First-principles data

crystal & space group & method & formation energy [eV/atom] \\
\hline
HfMn$_2$W & Fm$\bar{3}$m, cubic & r²SCAN & 0.06 \\